First-principles data

| crystal | symmetry | case | functional | result |
|---|---|---|---|---|
| tetragonal scheelite lutetium orthoniobate(001) surface | - | terminated by 2 O, with LuNb beneath | DFT (r2SCAN) | occupied surface-state energy referenced to the valence band top 0.18 eV; mean tensile surface stress (τ_11 + τ_22)/2 1.8 N/m |
| Tm₆UO₁₂ | R3̄, rhombohedral | Mg-on-Tm substitution (Mg_Tm), in the growth limit that most favours this defect | r2SCAN with HSE06 band edges | formation energy for E_F in the middle of the band gap 1.31 eV |